Calculated properties

Within r2SCAN with HSE06 band edges, a Sb dopant on an Y site (SbY) in Al₃YN₄ (Cm, monoclinic) (atomically ordered alloy, growth limit most favourable to defect formation, antimony and yttrium chemical potentials of 0 and -2.89 eV, respectively, measured from the elements) (remark: the host itself is unstable; the chemical potentials are unsure; not checked against measurements) is found to have a ΔEf(q = -1) with the Fermi energy at the VBM of 6.20 eV and a ΔEf(q = -2) with the Fermi energy at the VBM of 10.09 eV.

An N atom (in C7H13HfN2; bonded to 2 C and Hf; accepting an H bond from O) of the adsorbed product of the step O-Hf(C5H5)(NMe2)2* + NH3 → O-Hf(C5H5)(NH2)(NMe2)* + HNMe2 (earlier: HfCp(NMe2)3 binds at O-H and loses NMe2 as HNMe2) on silanol-terminated SiO₂ (α-cristobalite, (101) face) with 4.9 single ≡Si–OH sites per nm² (at a coverage of 0.61/nm²) was studied in HSE06 ΔSCF on r2SCAN+rVV10 geometries (remark: not checked against measurements; the product may have lower forms), where its nitrogen 1s core-electron binding-energy shift relative to N bonded to 2 C and Hf in gaseous HfCp(NMe2)3, averaged over 3 such atoms equals 0.73 eV.

Within rev-vdW-DF2, Al(N(CH3)2)3 adsorbed on Al/Sc-terminated Al3Sc(111) precovered with 5.4 I per nm² (2.03 nm² surface supercell) (remark: this method missed its lab check on clean surfaces; the surface itself rearranges) is found to have an adsorption energy E_ads (negative = bound) of -0.85 eV.

wurtzite Zn₀.₆₇Mg₀.₃₃O:Sc with 8.33% cation-site substitution and 4.17% of cation sites vacant for charge compensation (σ = 0, single SQS configuration, Zn₂₆Mg₁₆Sc₄O₄₈) was studied in HSE06 (remark: not checked against measurements; functionals disagree widely), where its kt² equals 23.1 %.

Within transition-state theory on PBE0-D3(BJ) on r2SCAN+rVV10 geometries, one He atom in a-Hf₂Si₂O₅N₂ (remark: not checked against measurements; a learned potential made the glass; uncertain by an order of magnitude or more; a real film may be far more permeable) is found to have a log10 of the permeability coefficient in mol/(m·s·Pa) at infinite dilution and 25 °C, median over 5 simulation cells of -27.7, a log10 of the permeability coefficient in mol/(m·s·Pa) at infinite dilution and 200 °C, median over 5 simulation cells of -22.4, a log10 of the permeability coefficient in mol/(m·s·Pa) at infinite dilution and 400 °C, median over 5 simulation cells of -19.7 and a log10 of the permeability coefficient in mol/(m·s·Pa) at infinite dilution and 900 °C, median over 5 simulation cells of -17.0.

Li on Ti's site in TiC (Fm-3m) (rich limits set by the pure elements or spontaneous vacancies, ignoring other compounds) was studied in optB86b-vdW on r2SCAN geometries (remark: not checked against measurements), where its solution energy of Li under Ti-rich conditions, relative to bulk Li equals 4.92 eV and its solution energy of Li under C-rich conditions, relative to bulk Li equals 4.06 eV.

Mg on Ga's site with added H near the interface of Al2O3 on GaN(0001) (0.6 Å into the GaN from its (0001) gallium-face interface with Al₂O₃ (interface 1)) was studied in HSE06 (remark: one site in one model; not checked against measurements), where its passivation reaction energy relative to H₂ molecules, with the Fermi level at GaN midgap (negative if exothermic) equals -0.70 eV.

A pair made of a Ca dopant on an Y site and a F dopant on an O site (CaY–FO) in cubic Y₂O₃ (Ia3̄, cubic) (lowest-energy configuration for each charge state) was studied in r2SCAN (remark: the supercell may bias an open shell's anisotropy; not checked against measurements), where its (dE_f/dε_∥)_min over orientations, (001) biaxial strain, tension positive, q = -1, EF = E_VBM equals -51 meV/%, its max. slope of formation energy vs. (001) biaxial tensile strain across orientational variants of the defect, q = -1, EF = VBM equals -37 meV/%, its strain derivative of the defect formation energy for uniaxial stress along [110] (tensile strain positive), charge state -1, EF at the VBM, minimum over defect orientations equals -30 meV/% and its strain coefficient of the formation energy (tension positive) for uniaxial loading along [110] with free lateral relaxation, most positive over orientations, charge -1, Fermi level at EV equals -7 meV/%.